Simulation summary

r2SCAN gives FeAlO4 (P21/c) (remark: not the ground state) a bulk modulus of 229 GPa.

HSE06 predicts that ZnLa₃O (zinc lanthanum oxide) (No. 221) has a bulk modulus of 64 GPa.